Computed values

Formula  Symmetry  System  Method  Result
tetragonal platinum zinc silicide Pt7ZnSi2(100) slab  I4/mmm  thickness t = 5.9 Å  DFT (r2SCAN)  density of states within about 0.2 eV of the Fermi energy 0.539 states/eV per atom
orthorhombic barium strontium gallium oxide BaSrGa4O8  Imm2  neutral vacant Ga site, simulation box of 28 atoms  DFT (r2SCAN)  avg. 1NN radial relaxation around the defect (+ outward, − inward) 0.132 Å; max. displacement of host atoms 0.282 Å